{"compound": "Pt2VTeSe5", "space_group": "#8", "method": "DFT (PBEsol)", "minimum optical phonon frequency ω_min at the Γ point (imaginary modes negative) [cm^-1]": 79.56}
{"compound": "Ba2MnNiAs2N", "space_group": "#1", "system": "spins 120° spiral", "method": "optB86b-vdW", "magnetic moment per atom [μB/atom]": 0.00}